DFT results

Q: What does GGA-PBEsol give for Lu4CS3 (Cmmm, No. 65)?
A: The density of states within about 0.2 eV of the Fermi level is 0.249 states/eV per atom.

Task: estimate the r²SCAN+D3(BJ) result for C2H4P4 (Cc, No. 9).
Answer: formation energy 0.11 eV/atom

Q: What does HSE06+D3 give for β-O (R-3m) (+2% biaxial strain in the (0001) plane, other dimensions held) (remark: doubtful: two programs disagree under rVV10)?
A: The mean distance to the nearest neighbour is 1.210 Å, the shortest distance from O to its first shell of neighbours is 1.210 Å and the longest distance from O to its first shell of neighbours is 1.210 Å.

Q: What does PET-OMat-S (machine-learned potential) give for intermetallic IrNiAg2Al6 (Amm2, No. 38)?
A: The lowest optical phonon at the zone centre (negative if imaginary) is -79.20 cm⁻¹.

Q: What does HSE06+D3 give for ZrS3 (zirconium trisulfide) (P21/m, No. 11) (-1.5% uniaxial strain along [001])?
A: The longest distance from Zr to its first shell of neighbours is 2.714 Å and the mean transverse strain is 0.122 %.

Q: What does LDA give for ordered Zn0.5Hg0.5Se (P21/m, No. 11)?
A: The bulk modulus is 27 GPa.

Q: What does GGA-PBEsol give for ordered TiIn0.5Al0.5 (P4/mmm, No. 123) (-1.6% biaxial strain in the (100) plane)?
A: The density of states within about 0.2 eV of the Fermi level is 0.848 states/eV per atom, the mean Fermi velocity is 3.005 10⁵ m/s, the energy relative to the unstrained cell is 6.452 meV/atom and the mean in-plane stress, positive in tension is -3.674 GPa.

Task: estimate the PBEsol+DMFT result for intermetallic MnPd3PtNi3 (P-4m2, No. 115) (on the lattice of MnFe3PtNi3).
Answer: largest lasting moment of a d shell in the paramagnet 3.384 μB and largest instantaneous moment of a d shell 3.576 μB

Q: What does GGA-PBEsol give for the indium tin antimonide InSn2Sb3 (Cm, No. 8)?
A: The mean distance from the In site to its 4 nearest neighbours is 2.895 Å.

Task: estimate the r²SCAN result for intermetallic Sc2RuAu (Fm-3m, No. 225).
Answer: density of states within about 0.4 eV of the Fermi level 0.524 states/eV per atom

Task: estimate the r²SCAN result for ordered Ga0.4Al0.6N (Imm2, No. 44).
Answer: volume 10.8 Å³/atom

Task: estimate the r²SCAN+rVV10 result for intermetallic HgAg4 (Immm, No. 71).
Answer: formation energy 0.01 eV/atom

Task: estimate the GGA-PBEsol result for Cs3Cl2Br (P-3m1, No. 164).
Answer: electron effective mass 0.39 m_e

Q: What does MACE-MPA-0 (machine-learned potential) give for Ni3O8 (R-3)?
A: The elastic constant C44 is 75.85 GPa, the Poisson's ratio (Hill average) is 0.238, the longitudinal speed of sound in a polycrystal is 7.032 km/s, the transverse speed of sound in a polycrystal is 4.121 km/s and the elastic Debye temperature is 639.4 K.

Q: What does optB86b-vdW give for BiSbTe3 (R3m, No. 160) (remark: doubtful: it includes the strain energy of another functional's geometry)?
A: The formation energy is -0.17 eV/atom.

Q: What does r²SCAN give for the tantalum cobalt germanide TaCoGe (P4222, No. 93)?
A: The volume is 15.9 Å³/atom.

Q: What does r²SCAN give for intermetallic FeIr2 (P21/m, No. 11)?
A: The density of states within about 0.4 eV of the Fermi level is 0.816 states/eV per atom and the largest spin moment on one atom is 2.974 μB.

Q: What does r²SCAN give for CsB3S5 (P1, No. 1) (-1.5% uniaxial strain along [100])?
A: The calculated smallest direct gap is 2.834 eV.

Task: estimate the TPSS result for the platinum silicide PtSi2 (Pnnm, No. 58).
Answer: density of states within about 0.2 eV of the Fermi level 0.325 states/eV per atom

Q: What does LDA give for ordered Hf0.75Ti0.25P (P3m1, No. 156)?
A: The calculated band gap is 0.00 eV.

Q: What does HSE give for full-Heusler MnCo2Al (remark: doubtful)?
A: The volume is 13.4 Å³/atom.

Q: What does r²SCAN give for Ta2O5 (C2/m) (+1.5% shear strain between [001] and [010]) (remark: doubtful: it relaxed to a cell whose proportions differ from the given one's by over 8%)?
A: The onset of strong absorption (10 per μm) is 4.261 eV, the reflectance at 589 nm is 11.27 %, the refractive index at 589 nm is 2.011, the extinction coefficient at 589 nm is 0.000, the refractive index at 193 nm is 2.281 and the extinction coefficient at 193 nm is 1.111.
When unstrained Ta2O5 (phase not stated) is measured, the refractive index is 2.28 (at 400 nm).

Q: What does MACE-MPA-0 (machine-learned potential) give for intermetallic FeRu4In5 (P4/mmm, No. 123) (at 7.5 GPa)?
A: The volume is 16.1 Å³/atom.

Task: estimate the mBEEF result for the strontium gallium tantalum oxide SrGaTaO5 (C2/c, No. 15).
Answer: volume 13.8 Å³/atom